First-principles data

TeSe2 (P21) was studied in r2SCAN + SOC, where its valence spin splitting equals 85 meV and its conduction spin splitting equals 83 meV. Within r2SCAN, Ag8Ge (I4/mmm) is found to have a colour CIELAB (L*) of 91, a colour CIELAB (a*) of 1, a colour CIELAB (b*) of 4 and a colour CIELAB (C*) of 4. Ag1 Au6 Cr1 (P4/mmm) was studied in r2SCAN, where its mean Bader charge (Cr) equals 1.02 e, its mean Bader charge (Ag) equals 0.28 e and its mean Bader charge (Au) equals -0.22 e. Within r2SCAN+rVV10, Ca2 P1 Rb2 Sb1 (P4mm) is found to have a mean Bader basin volume (Rb) of 33.6 Å³, a mean Bader basin volume (Ca) of 16.1 Å³, a mean Bader basin volume (Sb) of 63.6 Å³ and a mean Bader basin volume (P) of 54.1 Å³. TlPb2BrCl4 (C2/m) was studied in r2SCAN+rVV10, where its mean Bader basin volume (Tl) equals 31.3 Å³, its mean Bader basin volume (Pb) equals 23.3 Å³, its mean Bader basin volume (Br) equals 39.1 Å³ and its mean Bader basin volume (Cl) equals 27.9 Å³. Experimentally, MnSO4·5H2O (P-1) has a density of 2.03 g/cm³ (jokokuite). Within r2SCAN+U+rVV10, MnSO4·5H2O (P-1) is found to have a shear modulus of 15.5 GPa, a Young's modulus of 41.0 GPa, a Poisson ratio of 0.32, a density of 2.20 g/cm³, a hydrostatic bulk modulus of 36.6 GPa and a universal anisotropy index of 0.54. Within r2SCAN, Al5 Cu2 Y1 (Immm) is found to have a mean Bader charge (Y) of 1.66 e, a mean Bader charge (Cu) of -3.01 e and a mean Bader charge (Al) of 0.87 e. Within r2SCAN, Ca1 Co2 Si4 Y1 (Amm2) is found to have an absorption of a small sphere in water (400 to 700 nm) of 18 μm²/μm³ and an absorption of a small sphere in water (700 to 1350 nm) of 8.6 μm²/μm³. Rh2Pt5 (C2/m) was studied in r2SCAN, where its states at the Fermi level per eV per atom of its element (Rh 4d) equals 1.50 and its states at the Fermi level per eV per atom of its element (Pt 5d) equals 1.05. Bi1 O5 Sr1 V1 (P-1) was studied in r2SCAN, where its bulk modulus equals 41 GPa. Co1 Cu1 Sc6 (I4/mmm) was studied in r2SCAN, where its log moment slope with log volume equals 0.58 and its hydrostatic bulk modulus equals 67.6 GPa. Sn-119 Mossbauer data on Al1 Ba1 Sn1 (P63/mmc) was studied in r2SCAN, where its isomer shift against CaSnO3 or SnO2 (Sn) equals 1.81 mm/s, its quadrupole splitting (Sn) equals 0.31 mm/s, its field gradient Vzz (Sn) equals -3.70 ×10²¹ V/m² and its field gradient's asymmetry (Sn) equals 0.00.